First-principles data

We ran r2SCAN+rVV10 on CaZn2Sb2 (P-3m1) (remark: without LO-TO splitting) and found that its highest Γ-point phonon frequency is 191 cm^-1. We ran r2SCAN+U on Sr₂HfVO₆ (C2/m, no. 12) (remark: without LO-TO splitting) and found that its highest Γ-point phonon frequency is 831 cm^-1. We ran r2SCAN+rVV10 on Ba₃AsN (C2/m, no. 12) (remark: has imaginary modes; without LO-TO splitting) and found that its highest Γ-point phonon frequency is 465 cm^-1. We ran DFT (r2SCAN) on CsTe₂O₆ (R3̄m, no. 166) (remark: without LO-TO splitting) and found that its highest Γ-point phonon frequency is 734 cm^-1. We ran DFT (r2SCAN) on β-KSiH3 (Pnma) (remark: without LO-TO splitting) and found that its highest Γ-point phonon frequency is 2000 cm^-1. When Zn2SnSiN4 (I-4) is calculated with DFT (r2SCAN) (remark: without LO-TO splitting), the highest Γ-point phonon frequency is 798 cm^-1. When NH4B3O5 (C2/c) is calculated with DFT (r2SCAN) (remark: without LO-TO splitting), the highest Γ-point phonon frequency is 3463 cm^-1. When Na₄Al₃Si₃O₁₂I (P4̄3n, no. 218) is calculated with DFT (r2SCAN) (remark: without LO-TO splitting), the highest Γ-point phonon frequency is 1094 cm^-1. We ran DFT (r2SCAN) on Li2Cu2O(SO4)2 (P42) (remark: without LO-TO splitting) and found that its highest Γ-point phonon frequency is 1228 cm^-1. We ran DFT (r2SCAN) on NdZnPO (R3̄m, no. 166) (remark: without LO-TO splitting) and found that its highest Γ-point phonon frequency is 437 cm^-1. We ran r2SCAN+rVV10 on LaGaTe₂ (P2₁/m, no. 11) (remark: without LO-TO splitting) and found that its highest Γ-point phonon frequency is 189 cm^-1. We ran DFT (r2SCAN) on LaAuSn (F4̄3m, no. 216) (remark: without LO-TO splitting) and found that its highest Γ-point phonon frequency is 136 cm^-1. We ran r2SCAN+rVV10 on CsTmS₂ (P6₃/mmc, no. 194) (remark: without LO-TO splitting) and found that its highest Γ-point phonon frequency is 295 cm^-1. When InAsS (P2₁/m, no. 11) is calculated with r2SCAN+rVV10 (remark: without LO-TO splitting), the highest Γ-point phonon frequency is 290 cm^-1. When luzonite-type In3GaAs4 (P-43m) is calculated with r2SCAN+rVV10 (remark: without LO-TO splitting), the highest Γ-point phonon frequency is 233 cm^-1. When γ-CaP₂O₆ is calculated with DFT (r2SCAN) (remark: without LO-TO splitting), the highest Γ-point phonon frequency is 1291 cm^-1.